Computed values

| formula | symmetry | case | method | remark | A(⁹¹Zr) principal value (smallest in magnitude) [MHz] | ⁹¹Zr hyperfine interaction tensor eigenvalue of second-largest magnitude [MHz] | ⁹¹Zr principal hyperfine coupling constant of largest magnitude [MHz] |
|---|---|---|---|---|---|---|---|
| monoclinic HfO2 | P21/c | Sr on Hf's site next to Zr on Hf's site, charge -1, spin 1/2, about C1 symmetry, nucleus: Zr with 7 O at 1.94 to 2.29 Å, part of the defect, 3.84 Å from the atom with the most spin | HSE06 | the isotropic part is numerically unsure by about 3 MHz; the isotropic part lacks core polarization | -0.09 | 0.16 | 0.21 |